{"compound": "amorphous InGaZnO4 quenched at 3 K/ps", "system": "Zn atom (bonded to 4 O; 3.49 Å from the defect) at interstitial H (charge -1; as a hydroxyl; nearest metals Ga at 2.2 Å, In at 2.5 Å, Zn at 2.6 Å, Ga at 2.7 Å and Ga at 2.8 Å)", "method": "LAK on r²SCAN geometries", "remark": "such values missed their lab check; a learned potential made the glass; it may ionize in a larger cell; metals trap two of the electrons, and in HSE06 such forms are almost never as stable as charge +1; includes a lasting rearrangement of the glass; the sign means little, as η is near 1", "⁶⁷Zn C_Q [MHz]": 31.1}